{"compound": "a-GaZnO (Ga:Zn = 1:5)", "system": "Zn atom (bonded to 4 O; 3.89 Å from the defect) (the lower in coupling of 2 such) at interstitial H (charge +1; as a hydroxyl; nearest metals Zn at 2.6 Å, Zn at 2.7 Å, Zn at 2.8 Å, Zn at 3.0 Å and Zn at 3.0 Å)", "method": "LAK on r²SCAN geometries", "remark": "such values missed their lab check; a learned potential made the glass; includes a lasting rearrangement of the glass", "C_Q (e²qQ/h) of ⁶⁷Zn [MHz]": 13.4}
{"compound": "ZnInGaO4", "space_group": "R3m", "system": "B on Ga's site, ordered model, charge +2, B relaxed off the site, no free-carrier scattering, 1e20 defects/cm³", "method": "PBEsol (partly with r²SCAN force constants) + T-matrix and Boltzmann transport", "remark": "the same calculation in r2SCAN missed its lab check on dopants that give free carriers; the defect's scattering is probably a little low; the real, disordered material conducts heat much less well", "mean phonon relaxation rate due to defect scattering at 0.5 THz [ns⁻¹]": 0.10, "mean phonon relaxation rate due to defect scattering at 1 THz [ns⁻¹]": 1.5, "mean phonon relaxation rate due to defect scattering at 1.5 THz [ns⁻¹]": 9.0, "mean phonon relaxation rate due to defect scattering at 2 THz [ns⁻¹]": 39, "mean phonon relaxation rate due to defect scattering at 3 THz [ns⁻¹]": 88, "mean phonon relaxation rate due to defect scattering at 4 THz [ns⁻¹]": 96}
{"compound": "SiMe3Cl adsorbed on bare Si(100), with buckled dimers (p(2×2))", "system": "molecularly adsorbed at 0.85 per nm²", "method": "CCSD(T)-corrected RPA+rSE//r²SCAN+rVV10", "remark": "not checked against measurements; at best metastable, as a reacted form is lower in r2SCAN+rVV10", "energy of adsorption, negative when adsorption is favorable [eV]": -0.62}
{"compound": "gaseous InMe2(NMe3)⁻", "system": "anion of: dimethyl(trimethylamine)indium", "method": "ωB97M-V//ωB97X-D3(BJ)", "spin degeneracy of the electronic ground state": 1}
{"compound": "gaseous PdI2", "system": "name: palladium diiodide", "method": "B2GP-PLYP-D3(BJ)//ωB97X-D3(BJ)", "remark": "not checked against measurements; probably a little low, as the bonds to iodine come out too short", "electron affinity (vertical) [eV]": 2.24, "vertical photodetachment energy of the anion [eV]": 4.10}
{"compound": "monoclinic hafnium(IV) oxide", "space_group": "P2_1/c, No. 14", "system": "complex of Ti incorporated on the Hf sublattice and an O-site vacancy (TiHf–VO), charge -2, spin 1, on the O site with 4 Hf at a mean 2.20 Å, about C1 symmetry, nucleus: O with 2 Hf at 1.98 to 2.04 Å and 1 Ti at 2.17 Å, 2.17 Å from the atom with the most spin", "method": "r²SCAN on HSE06 geometries", "spin density integrated over the atom's Voronoi cell [electrons]": 0.033}
{"compound": "surface reaction MoF6(ads) + B(ads) → MoF5(ads) + BF(ads) on Mo(110) bearing 23.2 preadsorbed B per nm²", "system": "simulation cell of 1.12 nm² in the surface plane", "method": "optB88-vdW//rev-vdW-DF2", "remark": "the same calculation in rev-vdW-DF2 missed its lab check on clean surfaces' barriers; a ligand has nearly left the adsorbed molecule; only an estimate, as no saddle converged; the top lies below the separated reactants or products", "reverse barrier referenced to the products adsorbed separately [eV]": 1.81}
{"compound": "model native oxide of Mo: a-MoO3, 4.1 OH nm⁻²", "system": "tricarbonyl(trimethylenemethane)ruthenium adsorbed on a full inhibitor layer of (dimethylamino)trimethylsilane (bound by SiMe3(NMe2) + H* → SiC3H9* + C2H7N; 2.7 per nm²), cell footprint 1.46 nm², gas pressure set to 10 Pa", "method": "transition-state theory on r²SCAN+rVV10", "remark": "not checked against measurements; one patch of a glass that a learned potential made; with estimated vibrations", "log10 of the equilibrium fractional coverage of the molecular (non-dissociated) precursor state at 250 °C, ignoring its reactions": -9.6}
{"compound": "amorphous In-Ga-Zn oxide (In:Ga:Zn = 2:2:1)", "system": "O atom (bonded to 4 In at 2.09 to 2.22 Å), defect-free, quenched sample 8", "method": "HSE06 on r²SCAN geometries", "remark": "such values missed their lab check; a learned potential made the glass", "oxygen-17 quadrupolar coupling C_Q [MHz]": 1.44}
{"compound": "GaF3(01-12) surface at a six-coordinate site", "system": "reaction Ga* + 3 F* + 2 SiCl4(g) → Ga vacancy + GaFCl2(g) + 2 SiFCl3(g) at a top Ga atom (originally bonded to 6 F), lateral cell area of 2.01 nm²", "method": "rev-vdW-DF2//r²SCAN+rVV10", "remark": "r2SCAN+rVV10 missed its lab check on which materials etch", "overall reaction energy per atom removed [eV]": 1.90}
{"compound": "diffusion of the Si self-interstitial along the coincidence interface of Si-terminated CoSi2(111) with two sheets of graphene", "system": "3:7 coincidence cell, 10.9° rotation, graphene strained 0.1% and 0.1%", "method": "r²SCAN+rVV10", "remark": "the same calculation in r2SCAN missed its lab check; an idealized interface; the defect's lowest form includes an antisite, and might come apart", "segregation energy relative to the same defect in bulk CoSi2 (negative = favourable) [eV]": -1.76}
{"compound": "aqueous [Au(C2O4)(OH)(H2O)]", "system": "square planar, singlet, ligand bound by 2 carboxyl O; ligand, in any protonation state: oxalate", "method": "ωB97M-V/SMD//B3LYP-D4 with no outer waters", "Au charge in Knizia's intrinsic atomic orbital scheme [e]": 1.51, "intrinsic atomic orbital charge on the oxalate ligand [e]": -1.25, "q_IAO(OH ligand) [e]": -0.50, "net IAO charge on the coordinated water molecule [e]": 0.25, "highest IAO charge on any H atom [e]": 0.467}